## Ge₂Te₃I₄ [C2/m]
r2SCAN+D4 results
electron DOS mass: 0.41 m₀
minimum CB to CB+1 separation ΔE_min around the CBM: 0.45 eV
minimum directional electron effective mass: 0.26 m₀
largest principal value of the conduction-band effective mass tensor: 0.97 m₀
interband spacing to the next-higher band at the electron band edge: 0.64 eV
m*_DOS,h: 3.15 m₀

## Ba₂BiSbO₆ [R-3]
r2SCAN meta-GGA results
electron DOS mass: 0.77 m₀
minimum directional electron effective mass: 0.36 m₀
largest principal value of the conduction-band effective mass tensor: 0.38 m₀
interband spacing to the next-higher band at the electron band edge: 2.53 eV
m*_DOS,h: 3.01 m₀
minimum eigenvalue of the hole effective-mass tensor: 0.80 m₀

## P-gold(I) bromide
r2SCAN meta-GGA results
electron DOS mass: 0.64 m₀
minimum directional electron effective mass: 0.53 m₀
largest principal value of the conduction-band effective mass tensor: 0.69 m₀
interband spacing to the next-higher band at the electron band edge: 1.36 eV
m*_DOS,h: 3.74 m₀
minimum eigenvalue of the hole effective-mass tensor: 0.45 m₀

## Rb₂CrSe₂ [Immm]
r2SCAN+rVV10 results
electron DOS mass: 0.79 m₀
minimum directional electron effective mass: 0.51 m₀
largest principal value of the conduction-band effective mass tensor: 1.15 m₀
interband spacing to the next-higher band at the electron band edge: 0.87 eV
m*_DOS,h: 8.88 m₀
minimum eigenvalue of the hole effective-mass tensor: 0.93 m₀

## Ca2AsI [R-3m]
r2SCAN meta-GGA results
electron DOS mass: 1.12 m₀
minimum directional electron effective mass: 0.44 m₀
largest principal value of the conduction-band effective mass tensor: 0.48 m₀
interband spacing to the next-higher band at the electron band edge: 1.44 eV
m*_DOS,h: 2.48 m₀
minimum eigenvalue of the hole effective-mass tensor: 1.45 m₀

## CsCa₂V₃O₁₀ [P4/mmm]
r2SCAN meta-GGA results
electron DOS mass: 0.83 m₀
minimum directional electron effective mass: 0.27 m₀
interband spacing to the next-higher band at the electron band edge: 0.19 eV
m*_DOS,h: 7.01 m₀
minimum eigenvalue of the hole effective-mass tensor: 2.62 m₀
separation ΔE between the top valence band and the next lower band at the hole band edge: 0.00 eV

## RbLiO [Pnma]
r2SCAN meta-GGA results
electron DOS mass: 0.43 m₀
minimum directional electron effective mass: 0.37 m₀
largest principal value of the conduction-band effective mass tensor: 0.48 m₀
interband spacing to the next-higher band at the electron band edge: 1.61 eV
m*_DOS,h: 29.20 m₀
minimum eigenvalue of the hole effective-mass tensor: 7.87 m₀

## cesium silver antimony chloride double perovskite
r2SCAN meta-GGA results
electron DOS mass: 0.93 m₀
minimum directional electron effective mass: 0.37 m₀
largest principal value of the conduction-band effective mass tensor: 0.37 m₀
interband spacing to the next-higher band at the electron band edge: 2.05 eV
m*_DOS,h: 1.19 m₀
minimum eigenvalue of the hole effective-mass tensor: 0.44 m₀